When the Nb-W compound NbW2 [I4/mmm, #139] is calculated with revTPSS, the ΔE_f is -0.04 eV/atom. When lead zirconium hafnium oxide (Pb2ZrHfO6) [R3m, #160] is calculated with SevenNet-0 (machine-learned potential), the shear modulus (VRH average) is 51.17 GPa, the Young's modulus E in the Hill approximation is 134.6 GPa, the C11 is 219.2 GPa, the C12 is 93.45 GPa, the C13 is 74.71 GPa and the C33 is 176.0 GPa. When the Mn-Cu compound MnCu5 [P2/m, #10] (uniaxially strained by +2.25% along [001], zero transverse strain) is calculated with DFT (PBE), the mean nearest-neighbour distance is 2.588 angstrom, the minimum first-shell distance around Cu is 2.587 angstrom and the maximum distance from Cu to its first-shell neighbors is 2.657 angstrom. When Y2TlP3 [P-6m2] is calculated with PET-OMAD-S (machine-learned potential), the lowest zone-center optical phonon frequency (negative if imaginary) is 55.48 cm⁻¹. When dysprosium lanthanum nickel carbide (DyLaNi2C4) [Amm2, #38] ((001)-plane biaxial strain: +2.4%) is calculated with DFT (PBEsol), the maximum distance from Ni to its first-shell neighbors is 1.978 angstrom and the lattice strain perpendicular to the (001) planes is -1.761 %. When W4SSe7 [P3m1] (+3.6% uniaxial strain along [1-100], other dimensions held) is calculated with PBE+D3(BJ), the elastic strain energy is 14.82 meV atom⁻¹ and the tension-positive uniaxial stress is 6.591 GPa. When Bi3Ge4ScTe10 [Pm, #6] ((001)-plane biaxial strain: +0.75%) is calculated with DFT (r2SCAN), the average volume per atom is 33.0 Å3/atom. When PtPd2NiSi2 [P3m1] is calculated with PET-OMat-S (machine-learned potential), the average volume per atom is 14.6 Å3/atom. When magnesium zinc oxide (Mg3ZnO4) [R-3m, #166] is calculated with DFT (PBE), the unit-cell parameter a is 3.022 angstrom, the unit cell dimension c is 29.55 angstrom, the ρ is 4.313 g/cc, the mean nearest-neighbour distance is 2.127 angstrom and the shortest Zn nearest-neighbor distance is 2.166 angstrom. We ran DFT (PBEsol) on Co3O4 [Fd-3m] and found that its max. atomic spin moment m_s is 2.184 Bohr magnetons. Experiment gives it an ordered moment of 3.4 μB (spinel, for Co, neutron diffraction). When auricupride (AuCu3) is calculated with WC, the near-Fermi-level density of states (DOS, window half-width ≈ 0.2 eV) is 0.255 states/eV per atom. When CsTlCl3 (cesium thallium trichloride) [Fm-3m, #225] is calculated with DFT (PBE), the computed bandgap energy is 1.03 eV. Measurements on CsTlCl3 (perovskite) find an optical gap of 2.5 eV (approximate value).